Calculated properties

With DFT-HSE06, we obtain for orthorhombic antimony selenide (carriers: electrons) a minimum direct CB1–CB2 splitting near the CBM (HSE06, up to 5 eV) of 0.00 eV. With DFT-HSE06, we obtain for In3AsSe3 (Cm) a minimum direct CB1–CB2 splitting near the CBM (HSE06, up to 5 eV) of 1.03 eV and a HSE06-calculated limited DOS effective mass of electrons of 0.12 mₑ. With DFT-HSE06, we obtain for InSbS3 (Pnma) (carriers: electrons) a minimum direct CB1–CB2 splitting near the CBM (HSE06, up to 5 eV) of 0.25 eV and a HSE06-calculated limited DOS effective mass of electrons of 0.96 mₑ. With DFT-HSE06, we obtain for hafnium disulfide (P63/mmc) a minimum direct CB1–CB2 splitting near the CBM (HSE06, up to 5 eV) of 0.25 eV and a HSE06-calculated limited DOS effective mass of electrons of 3.33 mₑ.